Computed values

With PBEsol, we obtain for intermetallic NbCo2Zn in #225 an E_form of -0.20 eV per atom.
With AM05, we obtain for intermetallic InGa2 in #139 an E_form of 0.02 eV per atom.
With r²SCAN, we obtain for intermetallic Ti2TaMo3 in #65 an E_form of -0.07 eV per atom.
With LAK, we obtain for Na6OTe2 in #225 an E_form of -1.11 eV per atom.